Within transition-state theory on r2SCAN+rVV10, the reaction MoO2Cl2 → MoO2Cl2* (in which the surface's O-Si bond parts) at a full inhibitor layer of aniline (bound by aniline → C6H6N* + H*; 1.4 per nm²), less one molecule per cell, on dried amorphous SiO2 surface exposing strained Si sites (free OH density 1.4 nm⁻²) (1.45 nm² slab cell, gas phase at 10 Pa) (remark: not checked against measurements; an unconfirmed saddle; one patch of a glass that a learned potential made; the product can fall back, so it assumes a further step that takes 1 s; the slab has a lower form; with estimated vibrations) is found to have a log10(net TOF / s⁻¹) at 250 °C, without competing reactions of 3.0, a log10(net TOF / s⁻¹) at 400 °C, without competing reactions of 1.6 and a log10(net TOF / s⁻¹) at 550 °C, without competing reactions of -1.0.

an N vacancy with added F near the interface of SiO2 on the polar faces of GaN (SiO2/GaN interface 1, gallium-polar (0001) orientation of the GaN, 1.3 Å into the GaN) was studied in hybrid DFT (HSE06) (remark: one site in one model; the defect moves or rebonds away from this site; its depth differs with its charge; not checked against measurements), where its energy gain on capture of a free F atom (positive if bound) without change of the charge state +1 equals 3.84 eV.

Within DFT (r2SCAN), N at the coincidence interface of Mo(110) with Ta-terminated WC-type TaN(0001) (one solute atom per 1.05 nm², matched at 15:14 surface cells, rotated by 0.4°, TaN strained by 1.4% and -0.7%) (remark: not checked against measurements; an idealized interface, with no sites tried inside the TaN; the host has moments that may be an artifact) is found to have an interstitial-solute segregation energy to the Mo fracture surface from bulk molybdenum (negative for favorable segregation) of -2.55 eV.

the isolated neutral Zn–Te diatomic system (lowest-energy electronic solution found, classical scattering integral over the repulsive part of the pair potential, energy as E_CM) was studied in scalar-relativistic ωB97M-V (remark: not checked against measurements), where its cross section for momentum transfer at an energy of 100 eV equals 4.42 Å², its cross section for momentum transfer at an energy of 300 eV equals 2.86 Å², its cross section for momentum transfer at an energy of 1000 eV equals 1.60 Å² and its cross section for momentum transfer at an energy of 3000 eV equals 0.841 Å².

Within scalar-relativistic LDA, the isolated neutral B–Xe diatomic system (pair energy minus the sum of the isolated-atom energies, lowest state found) (remark: not checked against measurements) is found to have a V(r = 0.15 Å) of 8889.5 eV, a V(r = 0.2 Å) of 5192.1 eV, a V(r = 0.25 Å) of 3239.9 eV, a V(r = 0.3 Å) of 2137.6 eV, a V(r = 0.35 Å) of 1488.5 eV and a V(r = 0.4 Å) of 1081.3 eV.

the reaction TiBr4* + H* → TiBr3* + HBr* on Al-terminated γ-TiAl(110) was studied in harmonic transition-state theory on optB88-vdW//rev-vdW-DF2 (remark: the same calculation in rev-vdW-DF2 missed its lab check on barriers; only an estimate, as no saddle converged), where its log10(k_f/s⁻¹) at 200 °C, per site at unit coverages equals -7.4, its log10(k_f/s⁻¹) at 300 °C, per site at unit coverages equals -3.5, its log10(k_f/s⁻¹) at 400 °C, per site at unit coverages equals -0.8 and its log10(k_rev/s⁻¹) at 300 °C, per site at unit coverages equals 12.1.

Within r2SCAN on HSE06 geometries, the complex formed by Fe at the Ga position and a N vacancy in gallium nitride (GaN) (charge +1, spin 5/2, about Cs symmetry, nucleus: N with 1 Fe at 1.94 Å and 3 Ga at 1.95 to 1.96 Å, 1.94 Å from the atom with the most spin) (remark: in a test radical the isotropic part was over 25% off the all-electron value) is found to have an isotropic ¹⁴N hfcc of 5.99 MHz and a ¹⁴N anisotropic hyperfine constant b (A∥ = a + 2b) of 0.87 MHz.

The reaction MoO2Cl2 → MoO2Cl* + Cl* (dissociative adsorption) on clean Al(111) (lateral cell area of 1.10 nm²) was studied in r2SCAN+rVV10 (remark: this method missed its lab check on barriers; a lower path may exist; no saddle was found), where its activation barrier relative to the start of the reaction pathway equals 0.00 eV.

Within CCSD(T)//PBE0-D3(BJ), the gas-phase reaction MoCl4 + H2 → MoHCl3 + HCl (remark: not checked against measurements; oxidative addition wasn't searched) is found to have a one-step enthalpic barrier at 298 K, measured from the isolated reactants of 129.5 kJ/mol.

Within r2SCAN+rVV10, the reaction WF6 → WF5* + F* (dissociative adsorption) on Mo(110), with half a layer of O in threefold hollows (2×1) (1.12 nm² cell) (remark: not checked against measurements; other bonds change too) is found to have an energy change on going from the separated reactants to the product of -1.77 eV.

Within HSE06 (partly with r2SCAN force constants) + T-matrix and Boltzmann transport, Sc at the Si position in 3C-silicon carbide in F-43m (net charge -1 per defect, number density 1 x 10^20/cm^3, scattering by free charge carriers excluded) (remark: the same calculation in r2SCAN missed its lab check on dopants that give free carriers; the defect's scattering is probably a little low; may not be converged in the phonon mesh; from a small supercell, whose images affect the defect strongly) is found to have a phonon heat conductivity at a temperature of 200 K of 390 W/(m K), a phonon heat conductivity at a temperature of 400 K of 203 W/(m K) and a phonon heat conductivity at a temperature of 600 K of 142 W/(m K).

Within harmonic transition-state theory on optB88-vdW//rev-vdW-DF2, the reaction SiBrCl3* → SiBrCl2* + Cl* on Si-terminated Mo5Si3(110) (remark: the same calculation in rev-vdW-DF2 missed its lab check on barriers) is found to have a 200 °C forward rate constant, log10(k/s⁻¹) of 6.6, a 300 °C forward rate constant, log10(k/s⁻¹) of 7.6, a 400 °C forward rate constant, log10(k/s⁻¹) of 8.3, a log10(k_rev/s⁻¹) at 300 °C, per site at unit coverages of -5.7 and a log10 of the reactive sticking probability at 300 °C of -4.5.